Calculated properties

r²SCAN gives the (100) surface of Ag₂Cu₃ in P4/mmm (4.2 Å film) an average DOS within approximately ±0.2 eV of the Fermi level of 0.305 states/eV per atom.